- orthorhombic Pca2_1 ZrO2 with Y and Ga on 6.25% and 6.25% of the cation sites and compensating V_O on 3.12% of the O sites, zero stress, single Zr28Y2Ga2O62 SQS, single domain, axis 1 ∥ long axis, axis 3 ∥ P (fluorite reference): HSE06 (remark: not checked against measurements; the polar phase is strongly distorted) elastic stiffness C11 304 GPa, elastic stiffness C22 390 GPa, elastic stiffness C33 386 GPa, elastic stiffness C23 129 GPa, elastic stiffness C13 99 GPa, elastic stiffness C12 123 GPa